NdCo₂B₂ [I4/mmm, #139]
functional: HSE06
electronic DOS in a window of about ±0.2 eV centered on the Fermi energy: 0.610 states/eV per atom
degree of spin polarisation around EF: 54.45 %
maximum local spin moment: 3.197 μ_B